First-principles data

r²SCAN+SOC predicts that Hg substituting for Ga in V2GaC in P63/mmc (1 in 8) (remark: doubtful: it includes the strain energy of another functional's geometry) has a substitution energy E$_{sub}$ of 1.1 eV.
r2SCAN predicts that Na substituting for Ag (site 1 of 2) in Rb2Ag2GeS4 in C2/c (1 in 8) has a substitution energy E$_{sub}$ of -1.6 eV.
PBEsol gives $\mathrm{Zn_{Al}}$ (site 1 of 2) in Al$_3$Sc$_4$N$_7$ in C2/m, No. 12 (1/9 substitution) a substitution energy E$_{sub}$ of 3.7 eV.
OFR2 predicts that $\mathrm{Si_{C}}$ in Nb$_3$TiCN$_3$ in Pm$\bar{3}$m, No. 221 (1/4 substitution) (remark: doubtful: it includes the strain energy of another functional's geometry) has a substitution energy E$_{sub}$ of 4.2 eV.
BEEF-vdW gives $\mathrm{P_{C}}$ (next to 4 Si) in WSi$_2$C$_3$ in P3m1, No. 156 (1/12 substitution) (remark: doubtful: it includes the strain energy of another functional's geometry) a substitution energy E$_{sub}$ of 1.1 eV.
rSCAN predicts that $\mathrm{Ra_{K}}$ in Be$_2$KBO$_3$F$_2$ in R32, No. 155 (1/4 substitution) (remark: doubtful: it includes the strain energy of another functional's geometry) has a substitution energy E$_{sub}$ of 1.2 eV.
r2SCAN predicts that $\mathrm{Pb_{P}}$ (next to 2 P) in HgP$_2$ in P4$_3$2$_1$2, No. 96 (1/32 substitution) has a substitution energy E$_{sub}$ of 1.3 eV.
PET-MAD-S 1.6 (machine-learned potential) predicts that $\mathrm{Ta_{Ti}}$ in GaPtTi in P6$_3$/mmc, No. 194 (1/12 substitution) has a substitution energy E$_{sub}$ of 0.9 eV.